Computed values

With HSE06 on r2SCAN geometries, we obtain for an O atom (bonded to 2 Ga and 1 Zn at 1.81 to 1.93 Å) in low-density a-InGaZnO$_{4}$ (ρ = 5.24 g/cm³) (quenched structure 2, no defects) (remark: such values missed their lab check; a learned potential made the glass) a ¹⁷O NMR quadrupolar coupling parameter C_Q of 5.51 MHz.
Calculations on an O atom (bonded to 2 In, 1 Ga and 1 Zn; 2.86 Å from the defect) at an O vacancy holding two H (charge 0; as two H on metals; the missing O was bonded to 2 In and 1 Ga; nearest metals In at 1.8 Å, Ga at 2.1 Å, In at 2.4 Å, Ga at 3.1 Å and Zn at 3.4 Å) in In-Ga-Zn oxide (amorphous, 3:1:2 metal atomic ratio) with LAK on r2SCAN geometries (remark: such values missed their lab check; a learned potential made the glass; includes a lasting rearrangement of the glass) yield a ¹⁷O NMR quadrupolar coupling parameter C_Q of 3.03 MHz.